Calculated properties

Formula, Symmetry, Case, Functional, Remark, Result
Ba2SrSO6, No. 225, -, HSE06 hybrid DFT, -, bulk modulus B 125 GPa
Ti2Cr, Cmcm, -0.5% biaxial strain in the (001) plane, DFT (PBEsol), -, mean atomic volume 14.5 Å^3/atom
Al2Ga2P2NSb, No. 25, -, vdW-DF3-opt1, -, electronic density of states near the Fermi level (within about 0.2 eV) 0.109 states/eV per atom
ZnSiP2 (zinc silicon diphosphide), No. 115, -, AFQMC, -, cohesive energy per atom 3.609 eV per atom
Sr-Au-Zn-Sn compound SrAuZn2Sn, No. 44, -, DFT (PBEsol), -, intrinsic resistivity at 300 K 21.1 micro-ohm cm
Cd4SeS3, P-43m, -, DFT (PBEsol), -, calculated VBM–CBM gap 0.84 eV
Sn4S3Se, C2/m, -, DFT (PBEsol), -, Sn–neighbour distance averaged over the 6 closest atoms 2.896 Å
CoBi2O6, P-31m, +0.8% uniaxial strain along [0001], r2SCAN meta-GGA, without LO-TO splitting, highest phonon wavenumber at q = 0 (without LO–TO splitting) 510 cm-1